{"compound": "Ba2P", "space_group": "I4_1/amd", "method": "HSE06", "elastic constant C33 [GPa]": 20.43, "elastic constant C44 [GPa]": 9.28, "Poisson's ratio (Hill average)": 0.258, "longitudinal speed of sound in a polycrystal [km/s]": 3.096, "transverse speed of sound in a polycrystal [km/s]": 1.768, "elastic Debye temperature [K]": 160.0}
{"compound": "GaCaP", "space_group": "P4/nmm", "method": "PBEsol", "elastic constant C33 [GPa]": 113.9, "elastic constant C44 [GPa]": 17.81, "Poisson's ratio (Hill average)": 0.243, "longitudinal speed of sound in a polycrystal [km/s]": 4.924, "transverse speed of sound in a polycrystal [km/s]": 2.868, "elastic Debye temperature [K]": 335.6}
{"compound": "Zn2Au2LaB", "space_group": "P4/mmm", "method": "PBEsol", "elastic constant C33 [GPa]": 181.1, "elastic constant C44 [GPa]": 47.82, "Drude plasma energy (mean over directions) [eV]": 4.025, "Drude plasma energy (in the basal plane) [eV]": 4.550, "Drude plasma energy (along c) [eV]": 2.684, "resistivity times mean free path, ρλ (mean over directions) [10⁻¹⁶ Ω m²]": 14.68}
{"compound": "Al6Zr2Sc", "space_group": "P6/mmm", "method": "PBEsol", "elastic constant C33 [GPa]": 184.6, "elastic constant C44 [GPa]": 88.81, "Poisson's ratio (Hill average)": 0.203, "longitudinal speed of sound in a polycrystal [km/s]": 7.200, "transverse speed of sound in a polycrystal [km/s]": 4.394, "elastic Debye temperature [K]": 554.0}
{"compound": "ScZrBi", "space_group": "I4/mmm", "method": "PBEsol", "elastic constant C33 [GPa]": 159.9, "elastic constant C44 [GPa]": 29.42, "Poisson's ratio (Hill average)": 0.323, "longitudinal speed of sound in a polycrystal [km/s]": 3.925, "transverse speed of sound in a polycrystal [km/s]": 2.006, "elastic Debye temperature [K]": 234.1}
{"compound": "BeS", "space_group": "P4_2/mnm", "method": "LDA", "elastic constant C33 [GPa]": 204.7, "elastic constant C44 [GPa]": 56.54, "Poisson's ratio (Hill average)": 0.289, "longitudinal speed of sound in a polycrystal [km/s]": 8.123, "transverse speed of sound in a polycrystal [km/s]": 4.426, "elastic Debye temperature [K]": 603.8}
{"compound": "HfY2P3", "space_group": "P-3m1", "method": "HSE06", "elastic constant C33 [GPa]": 191.6, "elastic constant C44 [GPa]": 96.12, "Poisson's ratio (Hill average)": 0.215, "longitudinal speed of sound in a polycrystal [km/s]": 5.964, "transverse speed of sound in a polycrystal [km/s]": 3.595, "elastic Debye temperature [K]": 430.6}
{"compound": "Ag2InAu", "space_group": "P4/mmm", "method": "PBEsol", "elastic constant C33 [GPa]": 111.8, "elastic constant C44 [GPa]": 31.12, "Poisson's ratio (Hill average)": 0.426, "longitudinal speed of sound in a polycrystal [km/s]": 3.207, "transverse speed of sound in a polycrystal [km/s]": 1.149, "elastic Debye temperature [K]": 148.1}
{"compound": "InHfY2N", "space_group": "P4/mmm", "method": "PBEsol", "elastic constant C33 [GPa]": 257.4, "elastic constant C44 [GPa]": 72.35, "Drude plasma energy (mean over directions) [eV]": 3.955, "Drude plasma energy (in the basal plane) [eV]": 4.174, "Drude plasma energy (along c) [eV]": 3.474, "resistivity times mean free path, ρλ (mean over directions) [10⁻¹⁶ Ω m²]": 13.62}
{"compound": "AlTi2TaB", "space_group": "P4/mmm", "method": "LDA", "elastic constant C33 [GPa]": 387.6, "elastic constant C44 [GPa]": 65.24, "Poisson's ratio (Hill average)": 0.258, "longitudinal speed of sound in a polycrystal [km/s]": 6.432, "transverse speed of sound in a polycrystal [km/s]": 3.674, "elastic Debye temperature [K]": 492.6}
{"compound": "Al2LaYSi2", "space_group": "P-3m1", "method": "PBEsol", "elastic constant C33 [GPa]": 102.4, "elastic constant C44 [GPa]": 73.51, "Drude plasma energy (mean over directions) [eV]": 2.549, "Drude plasma energy (along c) [eV]": 2.312, "resistivity times mean free path, ρλ (mean over directions) [10⁻¹⁶ Ω m²]": 36.74, "resistivity times mean free path, ρλ (in the basal plane) [10⁻¹⁶ Ω m²]": 33.66}
{"compound": "PdCsO6Cl", "space_group": "P312", "method": "PBEsol", "elastic constant C33 [GPa]": 71.18, "elastic constant C44 [GPa]": 11.99, "Poisson's ratio (Hill average)": 0.309, "longitudinal speed of sound in a polycrystal [km/s]": 4.649, "transverse speed of sound in a polycrystal [km/s]": 2.443, "elastic Debye temperature [K]": 328.3}